When the gas-phase ligand exchange Ir(acac)(CO)2 + AlH3 → IrH(CO)2 + AlH2(acac) (acac: acetylacetonate) is calculated with ωB97X-D3(BJ), the Ir-O distance (reacting bond in the first reactant) is 2.04 Å, the Ir-O Mayer bond order (reacting bond in the first reactant) is 0.94, the Hirshfeld charge on the Ir in the first reactant is 0.09 e, the Al-H distance (reacting bond in the second reactant) is 1.59 Å, the Al-H Mayer bond order (reacting bond in the second reactant) is 0.95 and the Hirshfeld charge on the Al in the second reactant is 0.49 e.
When the gas-phase ligand exchange Ir(acac)(cod) + SiH2Cl2 → Ir(cod)Cl + SiH2ClOC(CH3)(CHC(CH3)(O)) (acac: acetylacetonate, cod: 1,5-cyclooctadiene) is calculated with ωB97X-D3(BJ), the Ir-O distance (reacting bond in the first reactant) is 2.06 Å, the Ir-O Mayer bond order (reacting bond in the first reactant) is 0.87, the Hirshfeld charge on the Ir in the first reactant is 0.20 e, the Si-Cl distance (reacting bond in the second reactant) is 2.04 Å, the Si-Cl Mayer bond order (reacting bond in the second reactant) is 1.18 and the Hirshfeld charge on the Si in the second reactant is 0.35 e.
We ran ωB97X-D3(BJ) on gaseous Ir(thd) (name: (2,2,6,6-tetramethyl-3,5-heptanedionato)iridium) and found that its Ir-O distance (center to ligand) is 1.913 Å and its O-Ir-O angle is 101 degrees.
When gaseous IrO⁺ (quintet, cation of: iridium monoxide) is calculated with ωB97X-D3(BJ), the Ir-O distance is 1.713 Å.
We ran ωB97X-D3(BJ) on the transition state of the gas-phase ligand exchange Ir(hfac)(CO)2 + AlH3 → IrH(CO)2 + AlH2(hfac) (singlet path, step 2 of 2; hfac: hexafluoroacetylacetonate) and found that its Ir-O distance (bond that the reaction breaks) is 2.09 Å, its Ir-O Mayer bond order (bond that the reaction breaks) is 0.25, its Al-H distance (bond that the reaction breaks) is 1.83 Å, its Al-H Mayer bond order (bond that the reaction breaks) is 0.36, its Ir-H distance (bond that the reaction forms) is 1.69 Å and its Ir-H Mayer bond order (bond that the reaction forms) is 0.55.
When the product complex of the gas-phase ligand exchange Ir(acac)(cod) + SiH2Cl2 → Ir(cod)Cl + SiH2ClOC(CH3)(CHC(CH3)(O)) (singlet; acac: acetylacetonate, cod: 1,5-cyclooctadiene) is calculated with ωB97X-D3(BJ), the Ir-O distance (bond that the reaction breaks) is 3.34 Å, the Ir-O Mayer bond order (bond that the reaction breaks) is 0.00, the Si-Cl distance (bond that the reaction breaks) is 3.36 Å, the Si-Cl Mayer bond order (bond that the reaction breaks) is 0.07, the Ir-Cl distance (bond that the reaction forms) is 2.36 Å and the Ir-Cl Mayer bond order (bond that the reaction forms) is 0.65.
We ran ωB97X-D3(BJ) on gaseous Ir(acac)(cod)⁺ (doublet, cation of: (acetylacetonato)(1,5-cyclooctadiene)iridium) and found that its Ir-O distance (center to ligand) is 2.009 Å, its shortest Ir-C distance (center to ligand) is 2.140 Å, its longest Ir-C distance (center to ligand) is 2.145 Å, its O-Ir-O angle is 91 degrees and its O-Ir-cod angle is 135 degrees.
When the transition state of the gas-phase silylation Ir(acac)(CO)2 + SiHCl3 → Ir(SiCl3)(CO)2 + Hacac (singlet path, step 2 of 2; Hacac: acetylacetone (enol), acac: acetylacetonate) is calculated with ωB97X-D3(BJ), the Ir-O distance (bond that the reaction breaks) is 2.01 Å, the Ir-O Mayer bond order (bond that the reaction breaks) is 0.56, the H-Si distance (bond that the reaction breaks) is 2.70 Å, the H-Si Mayer bond order (bond that the reaction breaks) is 0.05, the Ir-Si distance (bond that the reaction forms) is 2.36 Å and the Ir-Si Mayer bond order (bond that the reaction forms) is 0.88.
We ran ωB97X-D3(BJ) on gaseous IrO2Cl2 (name: dichlorodioxoiridium) and found that its Ir-O distance (center to ligand) is 1.701 Å, its Ir-Cl distance (center to ligand) is 2.224 Å, its Cl-Ir-Cl angle is 89 degrees, its Cl-Ir-O angle is 111 degrees and its O-Ir-O angle is 119 degrees.
We ran ωB97X-D3(BJ) on the transition state of the gas-phase ligand exchange Ir(acac)(CO)2 + AlH3 → IrH(CO)2 + AlH2(acac) (singlet path, step 1 of 2; acac: acetylacetonate) and found that its Ir-O distance (bond that the reaction breaks) is 2.14 Å, its Ir-O Mayer bond order (bond that the reaction breaks) is 0.58, its Al-H distance (bond that the reaction breaks) is 1.69 Å, its Al-H Mayer bond order (bond that the reaction breaks) is 0.72, its Ir-H distance (bond that the reaction forms) is 1.90 Å and its Ir-H Mayer bond order (bond that the reaction forms) is 0.20.